DFT results

Crystal & System & Method & Remark & In 1s binding energy shift without final-state effects, relative to the In average in the defect-free film [eV] & Initial-state In 1s core-level binding energy shift relative to the same atom in the defect-free structure [eV] \\
\hline
amorphous mixed oxide of indium, gallium and zinc in the atomic proportions 2:1:2 & In atom (bonded to 6 O; to 5 O without the defect; 4.00 Å from the defect) at interstitial H (charge -1; as H on metal; nearest metals Zn at 1.6 Å, Ga at 1.8 Å, In at 3.0 Å, Zn at 3.5 Å and In at 3.5 Å) & DFT (r2SCAN) & not checked against measurements; a learned potential made the glass; usually not the lowest form at this charge; includes a lasting rearrangement of the glass; without the cell's charged background, about 0.2 eV higher per unit of positive charge; with the core hole its sign may differ & -0.25 & -0.34 \\
amorphous mixed oxide of indium, gallium and zinc in the atomic proportions 4:2:3 & In atom (bonded to 6 O; 2.50 Å from the defect) at interstitial H (charge -1; as a hydroxyl; nearest metals In at 2.4 Å, In at 2.5 Å, Ga at 2.9 Å, Ga at 2.9 Å and In at 3.1 Å) & DFT (r2SCAN) & not checked against measurements; a learned potential made the glass; it may ionize in a larger cell; metals trap two of the electrons, and in HSE06 such forms are almost never as stable as charge +1; includes a lasting rearrangement of the glass; without the cell's charged background, about 0.2 eV higher per unit of positive charge; with the core hole its sign may differ & -0.15 & 0.13 \\
amorphous mixed oxide of indium, gallium and zinc in the atomic proportions 5:1:6 & In atom (bonded to 5 O; 2.67 Å from the defect) at interstitial H (charge -1; as a hydroxyl; nearest metals In at 2.6 Å, In at 2.7 Å, In at 2.7 Å, Zn at 2.8 Å and Ga at 2.9 Å) & DFT (r2SCAN) & not checked against measurements; a learned potential made the glass; metals trap two of the electrons, and in HSE06 such forms are almost never as stable as charge +1; includes a lasting rearrangement of the glass; without the cell's charged background, about 0.2 eV higher per unit of positive charge; with the core hole its sign may differ & 0.02 & 0.02 \\
amorphous InGaZnO4 (cooled at 3 K/ps) & In atom (bonded to 5 O; to 6 O without the defect; 2.06 Å from the defect) at an O vacancy (charge 0; the missing O was bonded to 3 In; nearest metals In at 1.7 Å, In at 2.1 Å, In at 2.4 Å, Ga at 2.9 Å and Ga at 3.5 Å) & DFT (r2SCAN) & not checked against measurements; a learned potential made the glass; with the core hole its sign may differ & -0.05 & 0.39 \\